pristine (111) facet of Rh, ordered monolayer of the phosphonic acid C12H27O3P (R-PO(OH)2 → RPO3H* + ½ H2, R = dodecyl), 4.02 molecules per nm², 1 per cell; rev-vdW-DF2 (remark: this kind of calculation missed its lab check); monolayer thickness (from the uncoated surface's top atom to the molecules', not counting H) 13.9 Å
WC (space group P-6m2), free-standing 4.12 nm thick (0001) film, 29 atomic layers, both faces W-terminated; DFT (r2SCAN); density of states at the Fermi level 0.149 states/(eV atom)
rock-salt ZrN (space group Fm-3m), Ta migration by the vacancy mechanism, path: the lowest for long-range travel, on Zr's site, paired with a vacancy of Zr; DFT (r2SCAN) (remark: a rival form or path lies close; not checked against measurements); migration volume (positive if pressure raises the barrier) 9.2 Å³; slope of the migration barrier with tensile biaxial strain in the (001) plane (minimum over orientations) -366 meV/%; slope of the migration barrier with tensile biaxial strain in the (001) plane (maximum over orientations) -174 meV/%; slope of the migration barrier with tensile strain under uniaxial stress along [100] (minimum over orientations) -151 meV/%; slope of the migration barrier with tensile strain under uniaxial stress along [100] (maximum over orientations) 8 meV/%
free-standing (001) slab of monoclinic (P21/c) Hf0.5Zr0.5O2 with 6 cation layers, Hf and Zr in alternate planes, with 1 × (O added as a peroxide) on each face per 27 Å² cell; r²SCAN+rVV10 (remark: not checked against measurements); surface stress along the cell's 5.11 Å edge (positive if tensile) 2.12 N/m; surface stress perpendicular to the cell's 5.11 Å edge (positive if tensile) 3.94 N/m; magnitude of the shear surface stress along the cell's 5.11 Å edge 3.12 N/m
subsurface interstitial O under the Al/Ir-terminated IrAl(110) surface, the most weakly bound atom of an adsorbed layer of 5.9 O atoms/nm² (3 per cell), with the others left on the surface, most stable site up to 2.15 Å deep; BEEF-vdW on rescaled rev-vdW-DF2 geometries (remark: the same calculation in rev-vdW-DF2 missed its lab check on pure metals; metastable, as a structure with another adatom moved lies lower); energy relative to O on the surface 2.64 eV
a-InGaZnO4 cooled at a rate of 3 × 10¹² K/s, In atom (with a share of the trapped electrons; neighbours O at 2.08, 2.26, 2.27 and 2.49 Å; nearest metal Ga at 2.61 Å; 1.78 Å from the defect) at an O vacancy (charge 0; the missing O was bonded to 1 In, 1 Ga and 1 Zn; nearest metals Ga at 1.5 Å, Zn at 1.8 Å, In at 1.8 Å, In at 3.4 Å and Zn at 3.4 Å); HSE06 ΔSCF on r²SCAN geometries (remark: not checked against measurements; a learned potential made the glass); core-level In 3d binding-energy shift (relative to its element's mean in the defect-free film) -0.19 eV
gaseous BaF2, name: barium difluoride; B2GP-PLYP-D3(BJ)//ωB97X-D3(BJ) (remark: not checked against measurements); vertical ionization energy 11.04 eV; adiabatic ionization energy 10.24 eV; vertical electron affinity 0.49 eV; adiabatic electron affinity 0.56 eV; anion vertical detachment energy 0.61 eV
single Ru adatom on Bi-substituted W(110) (Bi in 1/4 of the top layer); r²SCAN+rVV10 (remark: this method missed its lab check on metal adatoms; the added element's arrangement is assumed; one such structure, met by chance); adsorption energy from the free atom, once it has entered or rearranged the surface -8.452 eV